crystal & symmetry & case & method & remark & result \\
\hline
cubic InP & F$\bar{4}$3m & Ni substituting for In at the P core of the Lomer edge dislocation, Burgers vector 1/2⟨110⟩, line along ⟨110⟩, glide plane (001), core structure: 5/7 ring, one defect per 16.7 Å of line & r²SCAN & this method missed its lab check in Si; includes the potential of a charged line, which depends on the cell; the crystal between the cell's cores is strongly sheared & binding energy to the dislocation (positive if they attract, Fermi level 0.37 eV above the valence band) 0.86 eV; binding energy to the dislocation (positive if they attract, Fermi level 0.61 eV above the valence band) 0.89 eV \\
product-side complex in the gas-phase protolytic ligand exchange IrF$_6$ + CH$_3$CH$_2$OH → Ir(CH$_3$CH$_2$O)F$_5$ + HF & - & quartet spin state & ωB97M-V//ωB97X-D3(BJ) & not checked against measurements; strong spin-orbit coupling is left out & enthalpy at 298 K relative to the separated reactants -91.2 kJ/mol \\
V_O defect in the interface region of SiO$_2$ on Si(110) & - & 2.6 Å into the amorphous SiO2 from interface 1, total charge 0, reaction: Si-Si + a free H atom → Si• + H-Si, or a bridge of H & r2SCAN+rVV10 & one path at one site in one model; not checked against measurements & energy of the initial state relative to the neutral site alone and a free H atom -0.02 eV; energy of the final state relative to the neutral site alone and a free H atom -1.15 eV \\
amorphous mixed oxide of indium, gallium and zinc in the atomic proportions 3:1:1 & - & hydroxyl's O at interstitial H (charge -1; with two electrons trapped on metals) & LAK ΔSCF on r2SCAN geometries & a learned potential made the glass; without the cell's charged background, about 0.2 eV higher per unit of positive charge; most sites may ionize in a larger cell; some sites aren't minima in HSE06; most sites include a lasting rearrangement of the glass; most sites are probably less stable than at charge +1 & core-level O 1s binding-energy shift (relative to its element's mean in the defect-free film, mean over 33 sites) 1.22 eV; core-level O 1s binding-energy shift (relative to its element's mean in the defect-free film, lowest of 33 sites) 0.30 eV; core-level O 1s binding-energy shift (relative to its element's mean in the defect-free film, highest of 33 sites) 2.41 eV; core-level O 1s binding-energy shift (relative to its element's mean in the defect-free film, mean over the 9 sites where it's bonded to 2 In) 1.00 eV; core-level O 1s binding-energy shift (relative to its element's mean in the defect-free film, mean over the 10 sites where it's bonded to 2 In and 1 Zn) 1.02 eV; core-level O 1s binding-energy shift (relative to its element's mean in the defect-free film, mean over the 4 sites where it's bonded to 1 In and 2 Zn) 1.41 eV \\
amorphous mixed oxide of indium, gallium and zinc in the atomic proportions 10:1:1 & - & O atom (bonded to 3 In; 3.36 Å from the defect) at an O vacancy with one H 3.6 Å away (charge -1; as H on metal; the missing O was bonded to 3 In and 1 Zn; the metals nearest to the vacant site are In at 1.7 Å, In at 2.0 Å, In at 2.3 Å, In at 3.5 Å and In at 3.9 Å) & HSE06 on r2SCAN geometries & such values missed their lab check; a learned potential made the glass; it may ionize in a larger cell; metals trap two of the electrons, and in HSE06 such forms are almost never as stable as charge +1 & quadrupole coupling C_Q of ¹⁷O 6.16 MHz \\
polar Pca2₁ Hf$_{0.5}$Zr$_{0.5}$O$_2$ with cation-site fractions of 6.25% Ca and 12.5% Ta & - & zero stress, single Hf$_{13}$Zr$_{13}$Ta$_4$Ca$_2$O$_{64}$ SQS cell, homogeneous polarization switching with polar and spacer layers interchanged & r²SCAN & the same calculation in r2SCAN+rVV10 missed its lab check; real films switch at far lower fields & intrinsic coercive field from the path's steepest slope (forward) 8.9 MV/cm; intrinsic coercive field from the path's steepest slope (backward) 8.2 MV/cm \\
solid Bi(C10H21O)3 (C10H21O has SMILES CC(C)C([O-])(C(C)C)C(C)C) & - & molecular crystal, space group P21/c, 4 formula units per primitive cell & rev-vdW-DF2 & - & mean Bi-O bond length 2.101 Å; shortest intermolecular C-H contact 2.66 Å; shortest intermolecular H-H contact 2.15 Å; shortest intermolecular C-C contact 3.57 Å; shortest intermolecular Bi-C contact 3.81 Å \\
low-density a-InGaZnO$_4$ (ρ = 5.24 g/cm³) & - & O atom (bonded to 2 In, 1 Ga and 1 Zn; 2.61 Å from the defect) at an O vacancy with one H 2.5 Å away (charge -1; as H on metal; the missing O was bonded to 2 In and 2 Zn; the metals nearest to the vacant site are In at 1.7 Å, Zn at 1.8 Å, In at 2.1 Å, Zn at 2.3 Å and Ga at 3.4 Å) & r²SCAN & not checked against measurements; a learned potential made the glass; it may ionize in a larger cell; metals trap two of the electrons, and in HSE06 such forms are almost never as stable as charge +1; without the cell's charged background, about 0.2 eV higher per unit of positive charge; with the core hole its sign may differ & initial-state O 1s binding-energy shift (relative to its element's mean in the defect-free film) -0.25 eV; initial-state O 1s binding-energy shift (relative to the same atom without the defect) -0.34 eV \\
amorphous Ga-Zn mixed oxide with a molar Ga-to-Zn ratio of 1:2 & - & O atom (of a hydroxyl; neighbours Ga at 1.92 Å (which has 4 O), Zn at 2.01 Å (4 O), Zn at 2.28 Å (5 O); H at 1.025 Å; 1.02 Å from the defect) at interstitial H (charge +1; as a hydroxyl; nearest metals Ga at 2.2 Å, Ga at 2.4 Å, Zn at 2.5 Å, Zn at 2.7 Å and Zn at 2.9 Å) & r²SCAN & not checked against measurements; a learned potential made the glass; without the cell's charged background, about 0.2 eV higher per unit of positive charge; with the core hole its sign may differ & initial-state O 1s binding-energy shift (relative to its element's mean in the defect-free film) 0.64 eV; initial-state O 1s binding-energy shift (relative to the same atom without the defect) 1.44 eV \\
formation of [Cd(C$_2$H$_3$O$_2$)$_2$(H$_2$O)$_3$] and 3 H$_2$O from [Cd(C$_2$H$_3$O$_2$)(H$_2$O)$_6$]⁺ and C$_2$H$_3$O$_2$⁻ in aqueous solution & - & ligand, in any protonation state: acetate & DLPNO-CCSD(T)/CBS//B3LYP-D4 plus ωB97M-V/SMD solvation with no outer waters & the same calculation in ωB97M-V/SMD missed its lab check; the method's mean absolute error on like measurements is 9.5 log units & log10 of the binding constant at 25 °C 11.3 \\
reaction Ru(Me-amd)2(CO)2* → Ru(Me-amd)(CO)2* + Me-amd* on Ru(10-15) precovered with 11.8 H per nm² & - & 1.69 nm² cell, Me-amd: N,N'-dimethylacetamidinate & RPBE//rev-vdW-DF2 & the barrier may be far too high, as the path may not begin at the reactant's lowest pose; the saddle has no imaginary mode on a rigid slab; it binds differently on the clean surface & energy of the transition state less that on the clean surface, both relative to the gas 2.30 eV \\
F-43m InSb containing 4.5×10²⁰ cm⁻³ of Ca_In defects (3.12% of In sites) & - & non-SOC calculation, ordered array of charge-neutral dopants, undoped r2SCAN+rVV10 cell parameters & TASK on r2SCAN geometries & not checked against measurements & Fermi level below the valence band edge 0.185 eV; Fermi level below the conduction band edge 0.683 eV \\
α-SnO & P4/nmm & Na on Sn's site next to interstitial H, charge 0, C1 symmetry, local vibrational mode: the highest of 3, mainly a stretch of O-H & RPBE at r2SCAN's lattice & - & harmonic wavenumber 3326 cm-1 \\
monoclinic ZrO2 & P21/c & Ga on Zr's site next to Nb on Zr's site, charge -1, spin 1/2, about C1 symmetry, nucleus: O with 1 Nb at 2.00 Å and 2 Zr at 2.10 to 2.14 Å, 2.0 Å from the atom with the most spin & PBEsol on HSE06 geometries & the sign means little, as η is near 1 & quadrupole coupling eQVzz/h of ¹⁷O -1.23 MHz \\
hexagonal ZrB$_2$ & P6/mmm & vacancy-assisted magnesium migration, substituting for Zr, as a complex with a vacant Zr site & r²SCAN & this method missed its lab check; may not be converged with the cell's size & activation energy of diffusion at a fixed vacancy concentration 5.55 eV \\
luzonite Ga$_3$AlAs$_4$ & P$\bar{4}$3m & Ti$_{Al}$ center, alloy with an ordered atomic arrangement & HSE06 & less sure for a partly filled d or f shell; this method missed its lab check & transition level above valence band (+1/0) 0.41 eV; transition level below conduction band (+1/0) 1.27 eV; transition level above valence band (0/-1) 1.29 eV; transition level below conduction band (0/-1) 0.38 eV \\
m-HfO$_2$(010) with TiN(001) top and bottom electrodes and 3.7 additional O atoms per nm² & - & Ti atom (bonded to 1 H at 1.97 Å and 5 N at 2.02 to 2.17 Å; bonded to the added H; 4.1 Å into the electrode from the electrode's other outer plane) at interstitial H (2.7 Å into the electrode from the electrode's outer plane) in a stack & LAK ΔSCF on r2SCAN geometries & atoms' shifts narrowly missed their lab check; one small model of the interface & core-level Ti 2p3/2 binding energy (from the Fermi level, calibrated to one measured line) 454.66 eV; core-level Ti 2p binding-energy shift (relative to the mean line inside the electrode without the defect) -0.18 eV \\
Mo substitution for Cu at the (112)[1$\bar{1}$0] symmetric tilt GB in CuAl$_2$ (θ phase) & - & one solute per 0.83 nm² of boundary area & RPBE & not checked against measurements & segregation energy from a substitutional site in bulk CuAl2 (negative if bound) (most stable site) -0.84 eV \\
amorphous In-Zn mixed oxide with a molar In-to-Zn ratio of 1:5 & - & O atom (bonded to 4 Zn; 3.00 Å from the defect) at interstitial H (charge -1; as H on metal; nearest metals Zn at 1.7 Å, Zn at 1.7 Å, Zn at 2.9 Å, Zn at 3.1 Å and Zn at 3.2 Å) & r²SCAN & not checked against measurements; a learned potential made the glass; usually not the lowest form at this charge; without the cell's charged background, about 0.2 eV higher per unit of positive charge; with the core hole its sign may differ & initial-state O 1s binding-energy shift (relative to its element's mean in the defect-free film) 0.19 eV; initial-state O 1s binding-energy shift (relative to the same atom without the defect) -0.03 eV \\
CH$_3$OH* → CH$_2$OH* + H* step on the (111) facet of Rh precovered with 1.3 hfac per nm² & - & 1.57 nm² cell, hfac: hexafluoroacetylacetonate & r2SCAN+rVV10//rev-vdW-DF2 & the same calculation in rev-vdW-DF2 missed its lab check on clean surfaces' barriers; any barrier to entering the layer is left out; the slab's lower magnetic state isn't used & energy of the transition state relative to the gas-phase reactant -0.58 eV \\
oxidation of the Si–Ge bond in SiH$_3$-GeH$_3$ (a cluster model of SiGe) by aqueous H$_2$O$_2$ in the presence of F⁻ & - & stepwise oxidation mechanism, with 3 additional explicit waters, etchant as a preformed complex at 1 M & PBE0-D3(BJ)/SMD//B3LYP-D4 & this method missed its lab check & Gibbs energy of the reactant complex relative to the separated reactants (25 °C) 23.2 kJ/mol; Gibbs energy of the first transition state relative to the separated reactants (Si-O forms and 2 H transfers, 25 °C) 71.9 kJ/mol; Gibbs energy of the intermediate relative to the separated reactants (adduct, 25 °C) 66.9 kJ/mol; Gibbs energy of the second transition state relative to the separated reactants (Ge-O forms, Si-Ge breaks, O-O breaks and H transfer, 25 °C) 91.0 kJ/mol; Gibbs energy of the product complex relative to the separated reactants (25 °C) -380.4 kJ/mol \\
F-covered Si(100)-p(2×1) with all dimers doubly occupied (one F per dimer Si) & - & Al atom (bonded to O and 2 C, and to F of the surface) of intact adsorbed AlMe2(OiPr), surface concentration Γ = 0.85 nm⁻² & r2SCAN ΔSCF on r2SCAN+rVV10 geometries & not checked against measurements; at best metastable, as a reacted form is lower & core-level Al 2p3/2 binding-energy shift (relative to Al bonded to O and 2 C in gaseous AlMe2(OiPr)) 0.89 eV; initial-state part of the Al 2p3/2 shift (relative to Al bonded to O and 2 C in gaseous AlMe2(OiPr)) 2.15 eV; final-state (screening) part of the Al 2p3/2 shift (relative to Al bonded to O and 2 C in gaseous AlMe2(OiPr)) -1.26 eV \\
Al(CH$_3$)ClF* → Al(CH$_3$)Cl* + F* step on Al-terminated D0₂₃-ZrAl$_3$(110) & - & - & harmonic transition-state theory on rev-vdW-DF2 & this method missed its lab check on barriers & log10 of the forward rate constant in s⁻¹ (200 °C) 8.1; log10 of the forward rate constant in s⁻¹ (300 °C) 9.0; log10 of the forward rate constant in s⁻¹ (400 °C) 9.6; log10 of the backward rate constant in s⁻¹ (300 °C, per site at unit coverages) 10.9; log10 of the reaction probability per collision from the gas (300 °C) 0.0 \\
w-AlN & - & Mg$_{Al}$-H$_{i}$ associate, total magnetic moment 0 μB for q = 0 and 1 μB for q = -1, metastable configuration at q = -1 & HSE06 & one charge is never the lowest (negative U) & mass-weighted displacement ΔQ between the charge states (0/-1) 1.63 amu^½ Å; largest displacement of an atom between the charge states (0/-1) 0.76 Å \\
oxygen vacancy in 2:1:2 amorphous In-Ga-Zn oxide (In:Ga:Zn cation ratio) & - & independent structural model 1 with 161 atoms & r2SCAN + transition-state theory & a learned potential made the glass; not checked against measurements; corrected for the glass's own relaxation & activation energy of the defect's diffusivity (charge +2, 100 to 400 °C) 1.42 eV; log10 of the diffusivity's Arrhenius prefactor in cm²/s (charge +2, 100 to 400 °C) -0.8 \\
single Co atom adsorbed on Ir(110) & - & - & transition-state theory on r2SCAN+rVV10 with PBEsol's prefactor & this method missed its lab check on barriers; the program warned about an electronic state; the slab's magnetism may be an artefact & rate per path of hopping in the second easiest direction (25 °C) 6.3e-12 s⁻¹; rate per path of hopping in the second easiest direction (100 °C) 3.4e-07 s⁻¹; rate per path of hopping in the second easiest direction (250 °C) 0.084 s⁻¹; rate per path of hopping in the second easiest direction (400 °C) 82 s⁻¹ \\
rutile SnO2 & P42/mnm & F on O's site next to N on O's site, charge 0, C2v symmetry, local vibrational mode: the highest of 3 & r²SCAN & its lab check passed, but had no case like this; may lie within the host's longitudinal optical band & isotope shift of the harmonic wavenumber (¹⁵N in place of ¹⁴N at the defect's N) -21.8 cm-1 \\
B-doped InGaZnO$_4$ (R3m, 6.25% of Zn sites, 7.7×10²⁰ cm⁻³) & - & crystalline, Ga and Zn in distinct layers, ordered neutral dopants, lattice constants fixed at pristine r2SCAN values, dopant site symmetry m, SOC neglected & LAK on r2SCAN geometries & not checked against measurements; another form is close in energy, and other methods may prefer it & band velocity relative to the undoped band's (corrected for the array's band folding, at the Fermi surface) 0.99; spectral weight kept by the unfolded band (at the Fermi surface) 97 %; share of the band on B (at the Fermi surface) 0.2 %; share of the band on the replaced atom before doping (at the Fermi surface) 0.5 % \\
GaSb (F-43m) with Te on 1.56% of the Sb sites (2.7×10²⁰ cm⁻³) & - & periodic array of neutral dopants, at the undoped r2SCAN+rVV10 lattice, no spin-orbit coupling & LAK on r2SCAN geometries & not checked against measurements & shift of the valence band edge on doping (aligned at the host's cores) -0.032 eV; spectral weight kept by the valence band edge 99 %; share of the valence band edge on Te 0.7 %; shift of the conduction band edge on doping (aligned at the host's cores) -0.077 eV; spectral weight kept by the conduction band edge 76 %; share of the conduction band edge on Te 2.7 % \\
cubic Ga$_7$AlAs$_8$ & F$\bar{4}$3m & Li$_{Ga}$ center, ordered-alloy host, defect on the 24g Wyckoff position with 4 As neighbours (mean distance 2.46 Å), growth extreme that favours the defect, μ_Li − μ_Li(elemental) = -1.15 eV, μ_Ga − μ_Ga(elemental) = -0.89 eV & r2SCAN with HSE06 band edges & not checked against measurements & formation energy with Fermi level at valence band top (charge -2) 2.50 eV; formation energy with Fermi level in mid gap 1.02 eV \\
adsorbate-free β-Si$_3$N$_4$(0001) & - & C atom (in C8H12Pt; bonded to H and 2 C, and to Si of the surface) of reacted Pt(MeCp)Me3 (split into C9H15Pt (on N and Si) and H (on N)), surface concentration Γ = 0.67 nm⁻² & r2SCAN+rVV10 & the surface is metastable, as it has a lower form; other products may be lower & bond length C-H 1.09 Å; shortest bond length C-C 1.52 Å; longest bond length C-C 1.56 Å; bond length C-Si (to the surface) 1.88 Å; height above the adsorbate-free surface's top heavy atom 1.2 Å \\
gas-phase abstraction Ru(acac)3 + OH → Ru(CH3C(O)CHC(CH2)O)(acac)2 + H2O & - & acac: acetylacetonate & ωB97M-V//ωB97X-D3(BJ) & - & Eckart tunneling factor at the highest transition state (100 °C) 1; Eckart tunneling factor at the highest transition state (200 °C) 1; Eckart tunneling factor at the highest transition state (300 °C) 1; Eckart tunneling factor at the highest transition state (400 °C) 1 \\